Computed values

With GGA-PBE, we obtain for Rb$_6$OBr$_4$ (space group #167) (on the lattice of Cs6OBr4) an avg. NN distance r$_{NN}$ of 3.113 Å and a mean distance between the Rb site and its first-shell neighbors of 2.784 Å.

Calculations on MnFe2CoNi8 (space group Pmm2) (+0.8% biaxial strain in the (010) plane) with GGA-PBE yield a density of states within about 0.4 eV of the Fermi energy of 0.852 states/eV per atom, a spin polarisation of the electronic states near the Fermi level of -39.65 %, a highest spin magnetic moment among all atomic sites of 3.305 μ_B, an E$_{strain}$ of 1.179 meV atom⁻¹ and a mean in-plane stress (negative in compression) of 2.007 GPa.

Experiment gives LiBiO3 (Pccn) an optical gap of 1.63 eV (diffuse reflectance). With HSE, we obtain for LiBiO3 (space group R-3c) a calculated lowest direct bandgap of 1.732 eV.

With RPBE, we obtain for La2NiAlO6 (space group C2/m) (remark: doubtful: the gap is so narrow that the bands may be inverted) an electron band mass of 1.40 m_0.

Calculations on Zn3STe2 (space group C222) (+2.4% biaxial strain in the (001) plane) with GGA-PBE yield a reciprocal of the direction-averaged inverse hole effective mass of 0.218 m_0, an E$_{strain}$ of 5.695 meV atom⁻¹ and a mean in-plane stress (negative in compression) of 1.380 GPa.

Calculations on Ta3Mo3C4 (space group P3m1) (+1.6% biaxial strain in the (0001) plane) with PET-OMat-S (machine-learned potential) yield an E$_{strain}$ of 8.926 meV atom⁻¹ and a mean in-plane stress (negative in compression) of 7.107 GPa.

Calculations on Pb$_2$ZrBa$_3$O$_9$ (space group #164) with MACE-MPA-0 (machine-learned potential) yield a stiffness matrix element C44 of 67.61 GPa.

With GGA-PBEsol, we obtain for BiSbSeTe$_2$ (space group #10) (remark: doubtful: it includes the strain energy of another functional's geometry) an energy relative to the P21/m ordering of 0.375 meV atom⁻¹.

With GGA-PBEsol, we obtain for BaPbHf2O6 (space group P4/mmm) a volume of 14.1 Å3/atom.

Calculations on Ni$_3$Co$_3$FeMn (space group #99) with AM05 yield a magnetization M of 1.28 μB per atom.

Calculations on PtAlMo$_6$ (space group #200) with PET-OMAD-S (machine-learned potential) yield a ΔH$_f$ of -0.22 eV per atom.

Calculations on Fe$_4$Ni$_3$ (space group #12) with r²SCAN yield a volume of 11.6 Å3/atom.